Crystal & Space group & Functional & E$_{form}$ [eV/atom] \\
\hline
tetragonal La2 Mg2 Pd1 & No. 139 & HSE06 hybrid DFT & -0.40 \\